Computed values

When an arsenic-for-germanium substitution (site 1 of 4) in SnGe4Si7 (P1, No. 1) (on 1 of 8 sublattice sites) is calculated with PBEsol (remark: doubtful: it includes the strain energy of another functional's geometry), the energy of substitution is 0.10 eV.
When a phosphorus-for-selenium substitution (6-fold site) in ordered Sb2Se1.5Te1.5 (P-1, No. 2) (on 1 of 9 sublattice sites) is calculated with r2SCAN+rVV10 (remark: doubtful: it includes the strain energy of another functional's geometry), the energy of substitution is 1.20 eV.
When Ti substituting for Sc (site 3 of 3) in Sc6InAlC2 (P4/mmm) (1 in 18) is calculated with PBE (remark: doubtful: it includes the strain energy of another functional's geometry), the energy of substitution is 0.21 eV.
When a zinc-for-arsenic substitution in Au3AsS3 (R3c, No. 161) (on 1 of 4 sublattice sites) is calculated with PBEsol, the energy of substitution is 0.42 eV.